Computed values

- an O vacancy with added N near the interface of amorphous Al2O3 on amorphous InGa3Zn2O8, 4.9 Å into the amorphous InGa3Zn2O8 from interface 1: hybrid DFT (HSE06) (remark: one site in one model) net spin polarization N↑ − N↓ in charge state +1 0.00 Bohr magnetons, shortest bond length of the N atom, to O, charge state +1 1.529 Å, Q(N) from IAO analysis, charge state +1 -0.70 e